{"compound": "a single Co adatom on Cu(100) with Pb in a quarter of its top layer", "method": "transition-state theory on RPBE with r2SCAN+rVV10's prefactor", "remark": "not checked against measurements; the adatom is metastable, as it's lower once it enters or rearranges the surface; the added element's arrangement is assumed; the prefactor is assumed, and may be tenfold off", "rate constant kex(25 °C) per path for exchange with a surface atom [s⁻¹]": 8.3e+08, "rate constant kex(100 °C) per path for exchange with a surface atom [s⁻¹]": 4.5e+09, "rate constant kex(250 °C) per path for exchange with a surface atom [s⁻¹]": 3.1e+10, "rate constant kex(400 °C) per path for exchange with a surface atom [s⁻¹]": 9e+10}